Simulation summary

WSTe, atomically thin sheet, under an in-plane biaxial strain of -1% by Stillinger-Weber (force field) => E_strain 2.397 meV atom⁻¹, average in-plane stress (tensile positive) -1.214 N/m
YScAlN3 (Imm2), +3.6% uniaxial strain along [001] by PET-OMat-S (machine-learned potential) => E_strain 15.20 meV atom⁻¹, tension-positive uniaxial stress 11.08 GPa
Mg3CdZn4O8 (Pm), +2.4% biaxial strain in the (001) plane, other dimensions held by SevenNet-0 (machine-learned potential) => E_strain 11.74 meV atom⁻¹, average in-plane stress (tensile positive) 5.803 GPa
AlGa3P4 (No. 215), biaxial ε_∥ = -2.4%, (001) plane by GFN1-xTB (tight binding) => E_strain 8.938 meV atom⁻¹, average in-plane stress (tensile positive) -2.776 GPa
Ni6MoSi6 (No. 191), biaxial ε_∥ = +1.2%, (0001) plane by MACE-MPA-0 (machine-learned potential) => E_strain 4.249 meV atom⁻¹, average in-plane stress (tensile positive) 4.651 GPa
SiGe (No. 51), biaxial ε_∥ = -2%, (100) plane by GGA-PBEsol => E_strain 10.38 meV atom⁻¹
Mn2GaAlGe2 (No. 99), -2.4% equibiaxial strain in (110), other strain components zero by GGA-PBEsol (remark: doubtful) => E_strain 19.89 meV atom⁻¹
YRe2SiC (No. 63), biaxial ε_∥ = +2%, (001) plane by GGA-PBE (remark: doubtful) => E_strain 10.69 meV atom⁻¹
Zr4Cu4HgGe (No. 65), biaxial ε_∥ = -1%, (010) plane by SevenNet-0 (machine-learned potential) => E_strain 1.661 meV atom⁻¹, average in-plane stress (tensile positive) -1.555 GPa
LaCuOSe (P4/nmm), -1% biaxial strain in the (110) plane by MACE-MPA-0 (machine-learned potential) => E_strain 1.396 meV atom⁻¹, average in-plane stress (tensile positive) -1.218 GPa
FeCoNi (No. 156), +2% [0001] uniaxial strain by MACE-MPA-0 (machine-learned potential) => E_strain 3.629 meV atom⁻¹, tension-positive uniaxial stress 5.115 GPa
In3PAs2 (Pmm2), -2% biaxial strain in the (001) plane by GFN1-xTB (tight binding) => E_strain 3.916 meV atom⁻¹, average in-plane stress (tensile positive) -1.159 GPa
La2CdSnO6 (No. 14), under +3.6% shear between [100] and [010] by GGA-PBEsol => E_strain 2.988 meV atom⁻¹, shear stress component 1.893 GPa
FePdB2 (No. 38), biaxial ε_∥ = +2.4%, (001) plane by PET-OMat-S (machine-learned potential) => E_strain 7.324 meV atom⁻¹, average in-plane stress (tensile positive) 4.939 GPa
SnSiO4 (No. 3), +2% equibiaxial strain in (001), other strain components zero by PET-MAD-S 1.6+D3(BJ) (machine-learned potential) => E_strain 2.010 meV atom⁻¹, average in-plane stress (tensile positive) 1.060 GPa
Hf2TiS6 (C2/m), +2% biaxial strain in the (001) plane by r²SCAN+D3(BJ) (remark: doubtful) => E_strain 8.810 meV atom⁻¹
CuMnSb (No. 119), +2% [110] uniaxial strain by SevenNet-0 (machine-learned potential) => E_strain 1.114 meV atom⁻¹, tension-positive uniaxial stress 0.979 GPa
D023 ZrAl3 (I4/mmm), +1% biaxial strain in the (001) plane by SevenNet-l3i5 (machine-learned potential) => E_strain 1.687 meV atom⁻¹, average in-plane stress (tensile positive) 1.483 GPa
InGaPAs (No. 156), -2.4% equibiaxial strain in (0001), other strain components zero by GFN1-xTB (tight binding) => E_strain 13.65 meV atom⁻¹, average in-plane stress (tensile positive) -3.941 GPa
In4SbAs3 (P-43m), +2% biaxial strain in the (001) plane by GFN1-xTB (tight binding) => E_strain 2.343 meV atom⁻¹, average in-plane stress (tensile positive) 0.648 GPa
In2Ga2AsSb3 (No. 8), biaxial ε_∥ = +1%, (001) plane by r²SCAN => E_strain 1.707 meV atom⁻¹, average in-plane stress (tensile positive) 0.857 GPa
AlGa3N4 (Cm), +1.5% shear strain between [001] and [010] by DFT-LDA => E_strain 0.884 meV atom⁻¹, shear stress component 1.737 GPa
lonsdaleite germanium, biaxial ε_∥ = +3.6%, (0001) plane by DFT-LDA => E_strain 29.43 meV atom⁻¹, average in-plane stress (tensile positive) 5.589 GPa
Ti2Co3Al3 (No. 115), biaxial ε_∥ = -1.5%, (001) plane by EAM (force field) => E_strain 2.558 meV atom⁻¹, average in-plane stress (tensile positive) -1.902 GPa